Simulation summary

1. orthorhombic Mo₄IrPt₃ (No. 38): DFT-PBEsol DOS near E_F (about ±0.2 eV) 0.599 states/eV per atom, modulus of rigidity (Hill average) 177.8 GPa, Young's modulus (Voigt–Reuss–Hill average) 448.7 GPa, ν (Hill average) 0.262, longitudinal acoustic velocity (polycrystalline average) 5.812 km s⁻¹, polycrystalline transverse sound velocity 3.301 km s⁻¹
2. tetragonal Sr₂CuN₂ (No. 139): OFR2 DOS near E_F (about ±0.2 eV) 0.762 states/eV per atom
3. V2Ru3Zn (P4/mmm): WC DOS near E_F (about ±0.2 eV) 0.650 states/eV per atom
4. monoclinic Cu₅Ge (No. 12): BEEF-vdW DOS near E_F (about ±0.2 eV) 0.318 states/eV per atom